DFT results

According to hybrid DFT (HSE06), VAu3Se4 (space group P-43m) has a calculated widest gap near the Fermi level of 1.252 eV and a calculated gap between filled and empty levels of 1.252 eV. At the hybrid DFT (HSE06) level, LiCrBr4 (space group P2/m) shows a mean electron mass of 1.06 m_e. According to DFT-PBEsol, LaNa3Cl6 (space group R-3) has a calculated smallest direct gap of 4.734 eV. According to DFT-PBEsol, MnAu3 (space group I4/mmm) has a density of states within about 0.2 eV of the Fermi level of 0.402 states/eV per atom, a mean Fermi velocity of 6.995 10⁵ m/s, a spin polarisation near the Fermi level of -25.58 %, a shear modulus (Hill average) of 33.80 GPa, a Young's modulus (Hill average) of 94.69 GPa and an elastic constant C11 of 185.9 GPa. According to SevenNet-l3i5 (machine-learned potential), CsRbScAgF6 (space group R3) has an elastic Debye temperature of 219.1 K. According to DFT (r2SCAN), Ca substituting for Rb in RbKCuAs (space group P21/m) (1 in 8) has a substitution energy of 0.64 eV. At the DFT (r2SCAN) level, a (100) film of CaPd2InGa (about 9 Å thick (on the ordered crystal's own axes), with Si for the outermost Ga) shows a density of states within about 0.2 eV of the Fermi level of 0.501 states/eV per atom. According to DFT-PBEsol, a neutral S vacancy (next to 3 Sn) in WSn3S4Se4 (space group R3m) (48-atom cell, from the pure elements) has a defect formation energy of -0.12 eV. At the PBEsol+DMFT level, HgCuF5 (space group P-1) shows a largest lasting moment of a d shell in the paramagnet of 1.836 μB and a largest instantaneous moment of a d shell of 1.875 μB. At the PET-MAD-S 1.6 (machine-learned potential) level, SnTiS2Te2 (space group Imm2) shows a volume of 26.7 Å³/atom. At the DFT-PBEsol level, CsMgInAs2 (space group C2/m) (remark: doubtful) shows a hole mass (harmonic mean over directions) of 0.555 m_e. At the hybrid DFT (HSE06) level, the (311) facet of gray tin (Sn) (5.9 Å film, hydrogen-capped) (remark: doubtful: it includes the strain energy of another functional's geometry) shows a surface energy relative to the bulk and H2 molecules of 0.542 J/m². According to DFT (r2SCAN), the (100) facet of V5TaC4 (space group C2/m) (6.1 Å film) has a mean distance to the nearest neighbour of 2.009 Å, a distance between the film's outermost nuclei of 4.551 Å and a shortest distance between two atoms of 1.975 Å. At the DFT (r2SCAN) level, Al11Ti5 (space group Pmm2) shows a density of states within about 0.4 eV of the Fermi level of 0.625 states/eV per atom. According to DFT-PBEsol, the (100) facet of Ni7Rh3 (space group C2/m) (12.7 Å film) has a work function of 4.57 eV. According to DFT (r2SCAN), the Hf_Ga defect (6-fold site) in monoclinic Ga2O3 (1 in 12) (remark: doubtful) has a substitution energy of -2.50 eV. According to r2SCAN+D3(BJ), a nanosheet of ZrTe2 (space group R-3m) (1 layer) has a density of states within about 0.2 eV of the Fermi level of 0.252 states/eV per atom. At the r2SCAN+rVV10 level, the (010) facet of Co2IrW (space group Cmcm) (8.9 Å film) shows a net moment of 0.60 μB/atom. According to WC, the (010) facet of CoFe2Mn2 (space group Fmmm) (7.9 Å film) has a net moment of 1.90 μB/atom. According to SevenNet-0 (machine-learned potential), the neutral Nb_Zr defect (site 1 of 3) in Nb3Zr3C2N4 (space group P4mm) (48-atom cell, from the pure elements) has a defect formation energy of 1.31 eV. According to DFT (r2SCAN), the P_C defect (next to 3 Ti and 3 W) in Ti2WZr2C5 (space group R3m) (1 in 20) has a substitution energy of 0.06 eV. According to B3LYP, Rh substituting for Zn in Cu2ZnSnS4 (space group I-42m) (1 in 4) (remark: doubtful: the result may owe much to the strain of another method's geometry) has a calculated gap between filled and empty levels of 0.000 eV, a net spin moment of the cell of 0.999 μB and a largest spin moment on one atom of 0.570 μB. According to rMS-RPBEl, the Si_As defect (site 2 of 4) in In6NPAs4 (space group Pm) (1 in 8) (remark: doubtful: it includes the strain energy of another functional's geometry) has a substitution energy of 1.62 eV. At the sX-LDA level, the (100) surface of FrAsSe3 (space group P21) (19.8 Å film) shows an electron affinity of 3.30 eV.